Relaxed structures from a DFT study of Ti substituting for Ni at the Σ5 (210)[001] symmetric tilt grain boundary in CsCl-type NiAl

They can include metastable forms and reference structures, such as a clean host or a free molecule. Learned potentials proposed many of the starting structures, and made any amorphous part.

A slab (Al88Ni87Ti), relaxed in r2SCAN with the first 24 atoms held:
176
Lattice="5.7275 6.4036 0 -5.7275 6.4036 0 0 0 40.62" pbc="T T F"
Ni -2.148 4.039 18.481
Ni 0.717 4.04 18.481
Ni 3.581 4.039 18.481
Ni 0.717 10.443 18.481
Al -0.716 2.218 19.343
Al -3.579 8.622 19.343
Al -0.715 8.622 19.343
Al 2.149 8.622 19.343
Ni -5.011 6.712 19.749
Ni -2.147 6.712 19.749
Ni 0.717 6.712 19.749
Ni 3.58 6.712 19.749
Al -2.148 4.391 20.841
Al 0.717 4.391 20.841
Al 3.581 4.391 20.841
Al 0.717 10.795 20.841
Ni -3.579 6.17 21.699
Ni -0.716 6.17 21.699
Ni 2.149 6.17 21.699
Ni 5.013 6.17 21.699
Al 0.717 1.718 21.979
Al -2.147 8.121 21.979
Al 0.717 8.121 21.979
Al 3.58 8.121 21.979
Al -0.721 1.966 6.499
Al -3.585 8.37 6.499
Al -0.721 8.37 6.499
Al 2.142 8.37 6.499
Ni -5.017 6.618 7.209
Ni -2.153 6.618 7.209
Ni 0.71 6.618 7.209
Ni 3.575 6.618 7.209
Al -3.585 4.709 7.62
Al -0.721 4.709 7.62
Al 2.143 4.709 7.62
Al -0.721 11.112 7.62
Ni -2.153 2.816 8.29
Ni 0.711 2.816 8.29
Ni -2.154 9.219 8.29
Ni 0.71 9.219 8.29
Al -0.72 0.849 9.042
Al -3.584 7.252 9.042
Al -0.721 7.252 9.042
Al 2.143 7.252 9.042
Ni -2.152 5.291 9.627
Ni 0.712 5.291 9.627
Ni 3.576 5.291 9.627
Ni 0.712 11.695 9.627
Al -0.719 3.386 10.252
Al 2.144 3.386 10.252
Al -0.719 9.79 10.252
Al 2.144 9.79 10.252
Ni 0.712 1.476 10.948
Ni -2.151 7.879 10.948
Ni 0.712 7.879 10.948
Ni 3.576 7.879 10.948
Al -3.582 5.948 11.554
Al -0.719 5.948 11.554
Al 2.145 5.948 11.554
Al 5.009 5.948 11.554
Ni -2.15 4.03 12.176
Ni 0.714 4.03 12.176
Ni 3.578 4.03 12.176
Ni 0.714 10.433 12.176
Al -0.718 2.105 12.847
Al -3.582 8.509 12.847
Al -0.718 8.509 12.847
Al 2.146 8.509 12.847
Ni -5.013 6.575 13.492
Ni -2.149 6.575 13.492
Ni 0.715 6.574 13.492
Ni 3.579 6.575 13.492
Al -3.581 4.658 14.109
Al -0.717 4.658 14.109
Al 2.147 4.658 14.109
Al -0.717 11.062 14.109
Ni -2.148 2.729 14.76
Ni 0.715 2.729 14.76
Ni -2.148 9.133 14.76
Ni 0.716 9.133 14.76
Al -0.716 0.828 15.414
Al -3.58 7.232 15.414
Al -0.716 7.232 15.414
Al 2.147 7.232 15.414
Ni -2.148 5.319 16.037
Ni 0.716 5.319 16.038
Ni 3.58 5.319 16.038
Ni 0.716 11.723 16.038
Al -0.716 3.388 16.643
Al 2.148 3.388 16.643
Al -0.716 9.791 16.643
Al 2.148 9.791 16.643
Ni 0.716 1.501 17.354
Ni -2.147 7.905 17.354
Ni 0.716 7.905 17.354
Ni 3.58 7.905 17.354
Al -3.579 5.962 17.973
Al -0.716 5.962 17.973
Al 2.148 5.962 17.973
Al 5.012 5.962 17.974
Ni -0.715 3.609 22.731
Ni 2.149 3.61 22.729
Ni -0.715 10.015 22.732
Ni 2.149 10.013 22.729
Al -2.147 5.534 23.485
Al 0.717 5.534 23.485
Al 3.579 5.536 23.484
Al 0.718 11.939 23.484
Ni -0.716 1.115 24.015
Ni -3.578 7.519 24.01
Ni -0.716 7.518 24.009
Ni 2.146 7.519 24.01
Al -2.15 2.99 24.673
Al 0.718 2.99 24.673
Al -2.147 9.395 24.671
Al 0.715 9.395 24.671
Ni -3.581 4.888 25.37
Ni -0.716 4.885 25.366
Ni 2.148 4.888 25.369
Ni -0.716 11.294 25.365
Al -5.008 6.833 25.957
Al -2.146 6.831 25.957
Al 0.713 6.831 25.957
Al 3.575 6.833 25.956
Ni -0.717 2.334 26.582
Ni -3.571 8.74 26.584
Ni -0.717 8.739 26.579
Ni 2.138 8.74 26.584
Al -2.152 4.254 27.272
Al 0.717 4.254 27.272
Al 3.583 4.258 27.277
Al 0.71 10.662 27.277
Ni -3.576 6.197 27.89
Ni -0.717 6.186 27.891
Ni 2.141 6.197 27.89
Ni 5.01 6.199 27.876
Al 0.724 1.714 28.511
Al -2.138 8.119 28.522
Al 0.703 8.12 28.522
Al 3.568 8.118 28.512
Ni -0.718 3.616 29.191
Ni 2.153 3.625 29.202
Ni -0.718 10.033 29.229
Ni 2.138 10.03 29.202
Al -2.147 5.547 29.811
Al 0.711 5.547 29.81
Al 3.576 5.551 29.805
Al 0.714 11.954 29.804
Ni -0.719 1.087 30.393
Ni -3.564 7.472 30.419
Ni 2.127 7.473 30.42
Ni -0.718 7.461 30.453
Al -2.148 2.989 31.124
Al 0.711 2.989 31.125
Al -2.154 9.391 31.149
Al 0.716 9.392 31.149
Ni -3.563 4.897 31.711
Ni -0.719 4.919 31.72
Ni 2.124 4.896 31.711
Ni -0.72 11.332 31.739
Al -5.004 6.86 32.289
Al 3.565 6.86 32.291
Al -2.161 6.882 32.405
Al 0.722 6.882 32.407
Ni 2.109 2.379 33.021
Ni -0.72 8.788 33.014
Ni 2.18 8.784 33.019
Ni -0.719 2.344 33.054
Al -2.152 4.285 33.744
Al 0.713 4.285 33.745
Al 3.589 4.271 33.743
Al 0.699 10.674 33.742
Ni -3.7 6.2 34.118
Ni -0.721 6.189 34.134
Ni 2.26 6.201 34.12
Ti 5.01 6.613 34.492

A slab (Al88Ni87Ti), relaxed in r2SCAN with the first 24 atoms held:
176
Lattice="5.7275 6.4036 0 -5.7275 6.4036 0 0 0 40.62" pbc="T T F"
Ni -2.148 4.039 18.481
Ni 0.717 4.04 18.481
Ni 3.581 4.039 18.481
Ni 0.717 10.443 18.481
Al -0.716 2.218 19.343
Al -3.579 8.622 19.343
Al -0.715 8.622 19.343
Al 2.149 8.622 19.343
Ni -5.011 6.712 19.749
Ni -2.147 6.712 19.749
Ni 0.717 6.712 19.749
Ni 3.58 6.712 19.749
Al -2.148 4.391 20.841
Al 0.717 4.391 20.841
Al 3.581 4.391 20.841
Al 0.717 10.795 20.841
Ni -3.579 6.17 21.699
Ni -0.716 6.17 21.699
Ni 2.149 6.17 21.699
Ni 5.013 6.17 21.699
Al 0.717 1.718 21.979
Al -2.147 8.121 21.979
Al 0.717 8.121 21.979
Al 3.58 8.121 21.979
Al -0.721 1.965 6.5
Al -3.585 8.368 6.5
Al -0.722 8.368 6.5
Al 2.143 8.368 6.5
Ni -5.017 6.616 7.211
Ni -2.153 6.616 7.211
Ni 0.711 6.617 7.211
Ni 3.575 6.617 7.211
Al -3.585 4.707 7.621
Al -0.721 4.708 7.621
Al 2.143 4.708 7.621
Al -0.722 11.111 7.621
Ni -2.153 2.814 8.292
Ni 0.711 2.815 8.292
Ni -2.154 9.218 8.292
Ni 0.71 9.218 8.291
Al -0.72 0.848 9.043
Al -3.584 7.251 9.044
Al -0.721 7.251 9.043
Al 2.143 7.251 9.043
Ni -2.152 5.29 9.628
Ni 0.712 5.29 9.628
Ni 3.576 5.29 9.628
Ni 0.712 11.694 9.628
Al -0.719 3.385 10.253
Al 2.144 3.385 10.254
Al -0.719 9.789 10.253
Al 2.144 9.789 10.253
Ni 0.713 1.475 10.949
Ni -2.151 7.878 10.949
Ni 0.712 7.878 10.949
Ni 3.576 7.878 10.949
Al -3.582 5.947 11.555
Al -0.719 5.947 11.555
Al 2.145 5.947 11.555
Al 5.009 5.947 11.555
Ni -2.15 4.029 12.177
Ni 0.714 4.029 12.177
Ni 3.578 4.029 12.177
Ni 0.714 10.432 12.177
Al -0.718 2.105 12.848
Al -3.582 8.508 12.848
Al -0.718 8.508 12.848
Al 2.146 8.508 12.848
Ni -5.013 6.574 13.493
Ni -2.149 6.574 13.493
Ni 0.715 6.574 13.493
Ni 3.578 6.574 13.493
Al -3.581 4.658 14.11
Al -0.717 4.658 14.11
Al 2.147 4.658 14.11
Al -0.717 11.061 14.11
Ni -2.148 2.729 14.76
Ni 0.715 2.729 14.76
Ni -2.148 9.132 14.761
Ni 0.715 9.132 14.76
Al -0.716 0.828 15.415
Al -3.58 7.231 15.415
Al -0.716 7.231 15.415
Al 2.148 7.231 15.415
Ni -2.148 5.318 16.038
Ni 0.716 5.318 16.038
Ni 3.58 5.319 16.038
Ni 0.716 11.722 16.038
Al -0.716 3.388 16.644
Al 2.148 3.388 16.643
Al -0.716 9.791 16.643
Al 2.148 9.791 16.643
Ni 0.716 1.501 17.354
Ni -2.148 7.905 17.354
Ni 0.716 7.905 17.354
Ni 3.58 7.905 17.354
Al -3.579 5.962 17.974
Al -0.715 5.962 17.974
Al 2.148 5.962 17.973
Al 5.012 5.962 17.974
Ni -0.715 3.609 22.73
Ni 2.148 3.61 22.732
Ni -0.714 10.012 22.731
Ni 2.15 10.013 22.732
Al -2.147 5.535 23.484
Al 0.717 5.534 23.484
Al 3.582 5.535 23.484
Al 0.716 11.938 23.484
Ni -0.716 1.116 24.007
Ni -3.581 7.518 24.012
Ni -0.715 7.516 24.012
Ni 2.15 7.518 24.012
Al -2.146 2.99 24.674
Al 0.715 2.99 24.674
Al -2.149 9.392 24.671
Al 0.718 9.391 24.671
Ni -3.581 4.887 25.366
Ni -0.716 4.887 25.366
Ni 2.15 4.887 25.366
Ni -0.716 11.285 25.364
Al -5.016 6.832 25.955
Al -2.151 6.829 25.956
Al 0.719 6.829 25.956
Al 3.584 6.832 25.955
Ni -0.716 2.339 26.59
Ni -3.582 8.739 26.587
Ni -0.716 8.733 26.575
Ni 2.149 8.739 26.587
Al -2.149 4.253 27.276
Al 0.716 4.254 27.276
Al 3.582 4.252 27.271
Al 0.713 10.655 27.271
Ni -3.592 6.189 27.879
Ni -0.717 6.199 27.881
Ni 2.159 6.188 27.879
Ni 5.011 6.187 27.885
Al 0.706 1.711 28.523
Al -2.15 8.112 28.513
Al 0.716 8.111 28.514
Al 3.587 8.114 28.523
Ni -0.717 3.613 29.212
Ni 2.17 3.611 29.205
Ni -0.717 10.023 29.198
Ni 2.123 10.014 29.206
Al -2.154 5.541 29.78
Al 0.717 5.541 29.781
Al 3.595 5.554 29.814
Al 0.698 11.958 29.814
Ni -3.595 7.474 30.411
Ni -0.719 7.494 30.427
Ni 2.16 7.473 30.411
Ni -0.717 1.064 30.475
Al -2.175 2.981 31.139
Al 0.738 2.982 31.138
Al -2.116 9.402 31.165
Al 0.68 9.401 31.165
Ni -3.605 4.915 31.674
Ni -0.719 4.866 31.675
Ni 2.167 4.914 31.673
Ni -0.718 11.354 31.773
Al -2.168 6.808 32.256
Al 0.731 6.807 32.256
Al -4.973 6.922 32.427
Al 3.537 6.922 32.428
Ni -0.718 2.416 33.015
Ni -3.485 8.84 33.06
Ni 2.047 8.838 33.062
Ti -0.718 8.64 33.582
Al -2.16 4.288 33.714
Al 0.722 4.29 33.714
Al 3.461 4.487 33.787
Al 0.829 10.89 33.788
Ni -0.72 6.229 34.058
Ni 5.01 6.289 34.144
Ni -3.378 6.355 34.145
Ni 1.941 6.355 34.145

A slab (Al88Ni87Ti, net moment 1.5 μB), relaxed in r2SCAN with the first 24 atoms held:
176
Lattice="5.7275 6.4036 0 -5.7275 6.4036 0 0 0 40.62" pbc="T T F"
Ni -2.148 4.039 18.481
Ni 0.717 4.04 18.481
Ni 3.581 4.039 18.481
Ni 0.717 10.443 18.481
Al -0.716 2.218 19.343
Al -3.579 8.622 19.343
Al -0.715 8.622 19.343
Al 2.149 8.622 19.343
Ni -5.011 6.712 19.749
Ni -2.147 6.712 19.749
Ni 0.717 6.712 19.749
Ni 3.58 6.712 19.749
Al -2.148 4.391 20.841
Al 0.717 4.391 20.841
Al 3.581 4.391 20.841
Al 0.717 10.795 20.841
Ni -3.579 6.17 21.699
Ni -0.716 6.17 21.699
Ni 2.149 6.17 21.699
Ni 5.013 6.17 21.699
Al 0.717 1.718 21.979
Al -2.147 8.121 21.979
Al 0.717 8.121 21.979
Al 3.58 8.121 21.979
Al -0.721 1.966 6.499
Al -3.585 8.37 6.499
Al -0.721 8.37 6.499
Al 2.142 8.37 6.499
Ni -5.017 6.618 7.209
Ni -2.153 6.618 7.209
Ni 0.711 6.618 7.209
Ni 3.574 6.618 7.209
Al -3.585 4.709 7.62
Al -0.721 4.709 7.62
Al 2.143 4.709 7.62
Al -0.721 11.113 7.62
Ni -2.153 2.816 8.291
Ni 0.71 2.816 8.29
Ni -2.153 9.219 8.291
Ni 0.71 9.22 8.291
Al -0.721 0.849 9.042
Al -3.584 7.252 9.042
Al -0.721 7.252 9.042
Al 2.143 7.252 9.042
Ni -2.152 5.291 9.627
Ni 0.712 5.291 9.627
Ni 3.576 5.291 9.627
Ni 0.712 11.695 9.627
Al -0.719 3.386 10.252
Al 2.144 3.386 10.252
Al -0.719 9.79 10.252
Al 2.144 9.79 10.252
Ni 0.712 1.476 10.948
Ni -2.151 7.879 10.948
Ni 0.712 7.879 10.948
Ni 3.576 7.879 10.948
Al -3.582 5.948 11.554
Al -0.719 5.948 11.554
Al 2.145 5.948 11.554
Al 5.009 5.948 11.554
Ni -2.15 4.03 12.176
Ni 0.714 4.03 12.176
Ni 3.578 4.03 12.176
Ni 0.714 10.433 12.176
Al -0.718 2.106 12.847
Al -3.582 8.509 12.847
Al -0.718 8.509 12.847
Al 2.146 8.509 12.847
Ni -5.013 6.575 13.492
Ni -2.149 6.575 13.492
Ni 0.715 6.575 13.492
Ni 3.579 6.575 13.492
Al -3.581 4.659 14.109
Al -0.717 4.658 14.109
Al 2.147 4.659 14.109
Al -0.717 11.062 14.109
Ni -2.148 2.729 14.76
Ni 0.715 2.729 14.76
Ni -2.148 9.133 14.76
Ni 0.716 9.133 14.76
Al -0.716 0.828 15.414
Al -3.58 7.232 15.414
Al -0.716 7.232 15.414
Al 2.147 7.232 15.414
Ni -2.148 5.319 16.037
Ni 0.716 5.319 16.038
Ni 3.58 5.319 16.038
Ni 0.716 11.722 16.038
Al -0.716 3.388 16.643
Al 2.148 3.388 16.643
Al -0.716 9.791 16.643
Al 2.148 9.791 16.643
Ni 0.716 1.502 17.354
Ni -2.147 7.905 17.354
Ni 0.716 7.905 17.354
Ni 3.58 7.905 17.354
Al -3.579 5.962 17.973
Al -0.716 5.962 17.973
Al 2.148 5.962 17.973
Al 5.012 5.962 17.974
Ni -0.715 3.609 22.731
Ni 2.149 3.61 22.73
Ni -0.715 10.014 22.731
Ni 2.149 10.013 22.73
Al -2.148 5.535 23.485
Al 0.717 5.535 23.485
Al 3.58 5.536 23.484
Al 0.717 11.939 23.484
Ni -0.716 1.115 24.016
Ni -3.579 7.519 24.01
Ni -0.716 7.518 24.009
Ni 2.147 7.519 24.01
Al -2.149 2.99 24.674
Al 0.717 2.99 24.674
Al -2.147 9.394 24.672
Al 0.716 9.394 24.672
Ni -3.581 4.889 25.368
Ni -0.716 4.888 25.366
Ni 2.149 4.888 25.368
Ni -0.716 11.293 25.364
Al -5.01 6.833 25.958
Al -2.147 6.832 25.957
Al 0.714 6.833 25.956
Al 3.577 6.833 25.958
Ni -0.717 2.334 26.586
Ni -3.575 8.74 26.585
Ni -0.717 8.741 26.581
Ni 2.142 8.74 26.586
Al -2.152 4.256 27.27
Al 0.717 4.256 27.27
Al 3.583 4.259 27.275
Al 0.71 10.663 27.275
Ni -3.578 6.198 27.889
Ni -0.717 6.192 27.886
Ni 2.143 6.198 27.889
Ni 5.01 6.2 27.885
Al 0.72 1.712 28.518
Al -2.141 8.121 28.521
Al 0.706 8.121 28.521
Al 3.572 8.116 28.519
Ni -0.718 3.617 29.187
Ni 2.152 3.626 29.198
Ni -0.718 10.035 29.223
Ni 2.139 10.03 29.198
Al -2.146 5.549 29.804
Al 0.709 5.548 29.804
Al 3.574 5.552 29.809
Al 0.716 11.955 29.809
Ni -0.719 1.076 30.421
Ni -3.564 7.47 30.424
Ni -0.718 7.464 30.447
Ni 2.126 7.47 30.425
Al -2.155 2.988 31.113
Al 0.717 2.988 31.113
Al -2.152 9.398 31.145
Al 0.713 9.398 31.145
Ni -3.556 4.903 31.708
Ni -0.719 4.916 31.711
Ni 2.117 4.903 31.709
Ni -0.72 11.34 31.737
Al -4.989 6.856 32.325
Al 3.55 6.856 32.326
Al -2.151 6.887 32.394
Al 0.712 6.887 32.395
Ni -0.719 2.371 32.998
Ni 2.117 2.381 33.012
Ni -0.72 8.807 33.019
Ni 2.172 8.785 33.011
Al -2.141 4.268 33.733
Al 0.702 4.269 33.733
Al 3.572 4.286 33.73
Al 0.717 10.689 33.729
Ni -3.61 6.18 34.132
Ni -0.721 6.184 34.128
Ni 2.17 6.181 34.134
Ti 5.01 6.652 34.518
